First-principles data

Q: What does r2SCAN give for Cu$_3$Hf$_2$Ni (space group #99)?
A: The interband ε$_2$ averaged over 800–2500 nm is 20.

Task: estimate the r2SCAN result for Al$_2$Cu$_2$Ga (space group #59).
Answer: interband ε$_2$ averaged over 800–2500 nm 29

Task: estimate the r2SCAN result for C$_2$In$_2$Nb$_3$Ti (space group #156).
Answer: interband ε$_2$ averaged over 800–2500 nm 32

Task: estimate the r2SCAN result for Ni$_4$Rh (space group #139).
Answer: interband ε$_2$ averaged over 800–2500 nm 48

Q: What does r2SCAN give for Sc$_2$Si$_5$W$_4$ (space group #72)?
A: The interband ε$_2$ averaged over 800–2500 nm is 26.

Q: What does r2SCAN give for Cu$_2$La$_2$Si$_3$ (space group #63)?
A: The interband ε$_2$ averaged over 800–2500 nm is 25.

Q: What does r2SCAN give for Au$_6$GaZn (space group #2)?
A: The interband ε$_2$ averaged over 800–2500 nm is 52.

Task: estimate the r2SCAN result for AuPd$_9$Sc$_2$ (space group #123).
Answer: interband ε$_2$ averaged over 800–2500 nm 35

Q: What does r2SCAN give for AlPdRuTi (space group #99)?
A: The interband ε$_2$ averaged over 800–2500 nm is 20.

Q: What does r2SCAN give for AlPd$_{12}$Sn$_3$ (space group #123)?
A: The interband ε$_2$ averaged over 800–2500 nm is 40.

Q: What does r2SCAN give for AgPt$_2$Zn (space group #166)?
A: The interband ε$_2$ averaged over 800–2500 nm is 17.

Q: What does r2SCAN give for MgNi$_4$Ti$_3$ (space group #166)?
A: The interband ε$_2$ averaged over 800–2500 nm is 33.

Task: estimate the r2SCAN result for Au$_2$LaSi (space group #63).
Answer: interband ε$_2$ averaged over 800–2500 nm 26

Task: estimate the r²SCAN+rVV10 result for NbTe$_8$Zr$_3$ (space group #166).
Answer: interband ε$_2$ averaged over 800–2500 nm 13

Task: estimate the r2SCAN result for AsMgRu (space group #62).
Answer: interband ε$_2$ averaged over 800–2500 nm 19

Q: What does r2SCAN give for HfSi$_4$Zr (space group #38)?
A: The interband ε$_2$ averaged over 800–2500 nm is 27.

Task: estimate the r2SCAN result for Ag$_4$As (space group #87).
Answer: interband ε$_2$ averaged over 800–2500 nm 33

Task: estimate the r2SCAN result for Sr2Pd6SiSb (space group C2/m).
Answer: interband ε$_2$ averaged over 800–2500 nm 25

Task: estimate the r2SCAN result for In$_4$NiRhSc$_2$ (space group #38).
Answer: interband ε$_2$ averaged over 800–2500 nm 32

Q: What does r2SCAN give for BiHf$_2$P (space group #194)?
A: The interband ε$_2$ averaged over 800–2500 nm is 35.

Q: What does r2SCAN give for Cu$_2$InZr$_2$ (space group #127)?
A: The interband ε$_2$ averaged over 800–2500 nm is 32.

Q: What does r2SCAN give for Al$_5$LaNi$_2$ (space group #71)?
A: The interband ε$_2$ averaged over 800–2500 nm is 26.

Q: What does r2SCAN give for AuPd$_4$Te (space group #65)?
A: The interband ε$_2$ averaged over 800–2500 nm is 40.

Q: What does r²SCAN+rVV10 give for La$_6$P$_5$S (space group #12)?
A: The interband ε$_2$ averaged over 800–2500 nm is 0.66.

Q: What does r2SCAN give for Au$_3$Ca$_2$GaGe$_4$ (space group #115)?
A: The interband ε$_2$ averaged over 800–2500 nm is 26.

Q: What does r2SCAN give for B$_2$Mg$_2$Rh$_5$Si (space group #127)?
A: The interband ε$_2$ averaged over 800–2500 nm is 32.

Task: estimate the r2SCAN result for Al$_2$Cu$_2$GaSr (space group #63).
Answer: interband ε$_2$ averaged over 800–2500 nm 29

Task: estimate the r2SCAN result for Au$_5$NiZn$_4$ (space group #123).
Answer: interband ε$_2$ averaged over 800–2500 nm 37

Q: What does r2SCAN give for GePd$_4$Si$_3$ (space group #6)?
A: The interband ε$_2$ averaged over 800–2500 nm is 21.

Q: What does r2SCAN give for In$_2$IrPt$_2$SnY$_3$ (space group #38)?
A: The interband ε$_2$ averaged over 800–2500 nm is 23.

Task: estimate the r2SCAN result for IrNi$_2$Sn$_4$ (space group #12).
Answer: interband ε$_2$ averaged over 800–2500 nm 27

Q: What does r2SCAN give for Pd$_3$Pt$_2$ (space group #139)?
A: The interband ε$_2$ averaged over 800–2500 nm is 48.